Simulation summary

a-InGaZnO4 at a low density of 5.53 g/cm³, O atom (bonded to 1 Ga and 3 Zn at 1.88 to 2.04 Å), pristine, quenched model 8; r2SCAN with semicore states (remark: such values missed their lab check; a learned potential made the glass); ¹⁷O QCC (C_Q) -2.02 MHz